Simulation summary

Calculations on NiGeSe (P213) with GGA-PBE yield a density of 6.98 g/cm³, an energy above competing phases of 10 meV/atom, a cohesive energy of 3.99 eV/atom and a states at Fermi level of 0.19 per eV per atom.
With r²SCAN, we obtain for CoCs2SiO4 (I-4, No. 82) a formation energy of -2.1 eV/atom.
Calculations on GdAl2 (Fd-3m) with r²SCAN yield a formation energy of -0.6 eV/atom.
Calculations on NiCo2W2Si (Cmcm, No. 63) with r²SCAN yield a shear modulus of 148 GPa and a Young's modulus of 375 GPa.